Simulation summary

Ba$_{4}$Mn$_{2}$O$_{7}$ (Cmce, No. 64) / r2SCAN+U / average spin moment per Mn atom including induced moments 4 μ_B
MnAl2I2Br6 (C2/m) / r2SCAN+U+rVV10 / average spin moment per Mn atom including induced moments 5 μ_B
YCrSe3 (Pnma) / r2SCAN / average spin moment per Cr atom including induced moments 3 μ_B
FeReF6 (C2/m) / r2SCAN+U / average spin moment per Fe atom including induced moments 4 μ_B / average spin moment per Re atom including induced moments 3 μ_B
LaZnFeSnO6 (Pc) / r2SCAN+U / average spin moment per Fe atom including induced moments 5 μ_B
Zr$_{2}$FeSb (P2$_{1}$/m, No. 11) / r2SCAN / average spin moment per Fe atom including induced moments 1.35 μ_B
AcCuIrO$_{5}$ (P$\bar{1}$, No. 2) / r2SCAN / average spin moment per Cu atom including induced moments 0.73 μ_B
RuO$_{2}$ (Pa$\bar{3}$, No. 205) / r2SCAN (remark: With all its spins parallel, the crystal lies 5.9 meV per spin above this order in r2SCAN, which is far less than in the model. So its spins don't follow the model, and none of these values can be relied on) / average spin moment per Ru atom including induced moments 0.77 μ_B
SrPdRuO6 (P312) / r2SCAN / average spin moment per Ru atom including induced moments 1.98 μ_B
Cu$_{3}$Fe$_{2}$(SeO$_{3}$)$_{6}$ (P2$_{1}$/c, No. 14) / r2SCAN+U / average spin moment per Fe atom including induced moments 5 μ_B
Sr2CuRhO5 (Cmc21) / r2SCAN / average spin moment per Cu atom including induced moments 0.67 μ_B / average spin moment per Rh atom including induced moments 0.83 μ_B
Sc$_{2}$CoPdC (P4/mmm, No. 123) / r2SCAN / average spin moment per Co atom including induced moments 0.80 μ_B
LaNiO$_{2}$(O$_{2}$) (P$\bar{1}$, No. 2) / r2SCAN+U / average spin moment per Ni atom including induced moments 1 μ_B
K2NiF4-type Ba2RuO4 (I4/mmm) / r2SCAN / average spin moment per Ru atom including induced moments 2.04 μ_B
LiGdAuAl (F$\bar{4}$3m, No. 216) / r2SCAN / average spin moment per Gd atom including induced moments 7.07 μ_B
SnIrO$_{4}$ (Cmmm, No. 65) / r2SCAN / average spin moment per Ir atom including induced moments 0.91 μ_B